Calculated properties

| Compound | Symmetry | Case | Functional | Density of states within about 0.4 eV of the Fermi level [states/eV per atom] |
|---|---|---|---|---|
| InGaNAs | Cm | P dopant on a N site (next to 1 Ga and 3 In), 1 in 8 | PBEsol | 0.161 |
| Zr3Nb2MoN6 | P-6m2 | vanadium dopant on a Nb site, 1 in 8 | PBEsol | 0.450 |
| Pd5Sn7 | I4mm | - | PBEsol | 0.381 |
| Fe11Co | P-6m2 | - | PBEsol | 1.328 |